DFT results

LaCu2Au [Cmcm] was studied in HSEsol, where its bulk modulus B0 equals 81 GPa. Within HSE06, the (110) face of tetragonal Mg2La3Ag [P4/mmm, tetragonal] (d_slab = 11.0 Å) is found to have an average DOS within approximately ±0.2 eV of the Fermi level of 0.870 states/eV per atom. LaPdRh3Hg [R3m] was studied in MACE-MPA-0 (machine-learned potential), where its volume equals 18.7 Å3/atom. Within PET-OMAD-S (machine-learned potential), tetragonal ordered Zr2.5Ti0.5Si2 [P4/m, tetragonal] is found to have a volume of 17.7 Å3/atom. Fluorine replacing oxygen (site 3 of 3) in orthorhombic Rb2LiAsO4 [Cmc2_1, orthorhombic] (1-in-24 replacement) was studied in r2SCAN+rVV10, where its substitution energy equals 0.17 eV. The (110) face of tetragonal Ag2SiAs2 [I-42d, tetragonal] (d_slab = 12.0 Å) was studied in LDA, where its calculated lowest direct bandgap equals 0.982 eV. orthorhombic RbGa2F7 [Cmmm, orthorhombic] was studied in HSE06 (remark: doubtful: it includes the strain energy of another functional's geometry), where its formation energy from the elements equals -2.73 eV atom⁻¹. The (11-20) face of hexagonal SrAuP [P-6m2, hexagonal] (d_slab = 8.5 Å) was studied in MS1, where its IP equals 3.32 eV. A neutral tin vacancy (site 1 of 2) in trigonal GeSi3C3Sn [P3m1, trigonal] (48 atoms/cell) was studied in r2SCAN+SOC, where its average DOS within approximately ±0.4 eV of the Fermi level equals 0.138 states/eV per atom. Within SevenNet-0 (machine-learned potential), tetragonal Mg5Pd4In4 [I4/m, tetragonal] (remark: without LO-TO splitting) is found to have a highest phonon wavenumber at q = 0 (without LO–TO splitting) of 240 cm-1. Within optB88-vdW, the (100) face of monoclinic TaNi5 [C2/m, monoclinic] (d_slab = 11.4 Å) (remark: doubtful) is found to have an electron work function of 4.49 eV. The (11-20) face of rhombohedral CdSn2As2 [R-3m, rhombohedral] (d_slab = 8.1 Å) was studied in optB88-vdW, where its electron work function equals 4.62 eV. Within rev-vdW-DF2, a 2D sheet of monoclinic HfZr2TiTe8 [P2/m, monoclinic] (1-layer-thick film) (remark: doubtful: it includes the strain energy of another functional's geometry) is found to have a formation energy from the elements of -0.72 eV atom⁻¹. Gallium replacing silicon in rhombohedral Co3Al3Si [R-3m, rhombohedral] (1-in-4 replacement) was studied in HSEsol, where its average DOS within approximately ±0.4 eV of the Fermi level equals 0.260 states/eV per atom, its spin polarization P close to the Fermi level equals 23.17 % and its maximum spin magnetic moment on a single atom equals 0.683 Bohr magnetons. orthorhombic W7Ag [Cmmm, orthorhombic] was studied in EAM (force field) (remark: doubtful: the cell is unstable against strain in DFT), where its Hill shear modulus equals 120.2 GPa, its Young's modulus E in the Hill approximation equals 312.8 GPa, its Poisson's ratio νH in the Hill approximation equals 0.301, its longitudinal wave velocity of the polycrystalline aggregate equals 4.859 km/s, its S-wave velocity of the polycrystalline material equals 2.594 km/s and its Debye temperature from elastic constants equals 340.9 K. Pb6SeS5 [P-62m] was studied in PBEsol, where its formation energy from the elements equals -0.49 eV atom⁻¹.